Simulation summary

With an estimate of Ce³⁺'s light (r2SCAN+U ΔSCF and a learned potential's force constants), we obtain for monoclinic I₅PSr₄ [C2/m, No. 12] an estimated Ce³⁺ Stokes shift of 0.22 eV and an est. emission FWHM per band (Ce³⁺ doublet, 300 K) of 182 meV. Calculations on hexagonal potassium lithium sulfide KLiS [P6₃/mmc, No. 194] with DFT-r2SCAN yield a shear modulus of 21.8 GPa and a Young modulus of 52.6 GPa. With r2SCAN+rVV10, we obtain for rhombohedral CO₂ [R3̄c, No. 167] a depth of the in-gap state of the self-trapped hole of 0.69 eV and a stabilisation energy of the self-trapped hole relative to the delocalised hole of 0.112 eV. Calculations on tetragonal CuGeInSe₄ [I4̄, No. 82] with DFT-r2SCAN yield a r2SCAN-calculated ε_inf of 8.48. Calculations on hexagonal zirconium iron silicide Zr₂Fe₃Si [P6₃/mmc, No. 194] with DFT-r2SCAN yield a ΔEf of -0.46 eV per atom. Calculations on wurtsalt ZnZrN2 [P3m1] with HSE06 with spin-orbit coupling where it matters, at 300 K yield a valence-band DOS effective mass md* from HSE06 of 0.84 m0. As measured, BrOV (Pmmn) has a density of 4.53 g/cm³ (X-ray density). Calculations on orthorhombic BrOV [Pmmn, No. 59] with r2SCAN+U+rVV10 yield a D_calc of 4.51 g/cm^3 and an E_compound − E_competing phases of -4 meV/atom. Calculations on a dilute Ca solute in rhombohedral titanium molybdenum carbide Ti₄MoC₅ [R3̄m, No. 166] with DFT-r2SCAN yield a ΔH_sol(Ca) of 1.77 eV, a dissolution energy of calcium at saturation of 2.24 eV and a relaxation volume of the Ca solute of 6.6 Å³.